DFT results

At the r²SCAN level, AuK5As2 in R-3m, rhombohedral (remark: doubtful) shows a direction-averaged hole mass m_h (harmonic mean) of 2.817 m0.
At the GGA-PBEsol level, RuTiSr2O6 in I4/m, tetragonal shows a N(E) within ~0.2 eV of E_F of 0.285 states/eV per atom, a spin polarization P close to the Fermi level of -47.50 % and a maximum spin magnetic moment on a single atom of 1.133 μ_B.
According to GGA-PBEsol, GaAg2BS4 in I-4, tetragonal has a theoretical energy gap of 1.6 eV.
At the rVV10 level, zirconium molybdate (ZrMo2O8) in C2/m, monoclinic shows a softest optical mode frequency at q = 0 (negative if unstable) of 66.32 1/cm.
According to r²SCAN+rVV10, RuCu2Br6 in R-3, rhombohedral has a ρ of 5.554 g/cm³, a mean NN distance of 2.519 Å, a unit-cell edge length a of 6.425 Å, a lattice parameter c of 17.75 Å and an avg. NN distance at the Cu site (6 neighbors) of 2.594 Å.
According to HSEsol, HfSi3CGe3 in Pmm2 has a volume of 19 Å3/atom.
At the HSE level, ordered Mg0.5Cd0.25Zn0.25O in R-3m, rhombohedral ([0001] axis strained uniaxially by +3%) shows a theoretical energy gap of 3.2 eV.
At the r²SCAN level, tetragonal copper cadmium germanium selenide shows a volume of 23 Å3/atom.
According to HSE, NbHfCSb in P63mc, hexagonal has a theoretical energy gap of 0.0 eV.
At the r²SCAN level, In5Al2As4Sb3 in R3m shows an E_form of -0.3 eV/atom.
According to r²SCAN, SnCN2 in P63/mmc, hexagonal has a N(E) within ~0.2 eV of E_F of 0.038 states/eV per atom.
According to SevenNet-l3i5 (machine-learned potential), AgBa2SbO6 in I4/m, tetragonal has a softest optical mode frequency at q = 0 (negative if unstable) of 87.88 1/cm.
At the HSE level, MgKRbGeO4 in I-4, tetragonal shows a theoretical energy gap of 5.2 eV.
According to r²SCAN, Al5CuY3 in P-62m, hexagonal has a volume of 20 Å3/atom.
At the SOGGA level, ordered Hf0.5Ti0.5Zn2 in Pmmm, orthorhombic shows a N(E) within ~0.2 eV of E_F of 0.816 states/eV per atom.
According to PET-MAD-S 1.6 (machine-learned potential), Ru2Ti2C3N in Cmmm, orthorhombic (remark: without LO-TO splitting) has an ω_max(Γ) of 701 1/cm.